Simulation summary

Q: What does B2GP-PLYP-D3(BJ)//ωB97X-D3(BJ) give for gaseous OsCl4⁺ (doublet, cation of: osmium tetrachloride)?
A: The electronic energy of the quartet relative to the doublet is 0.24 eV.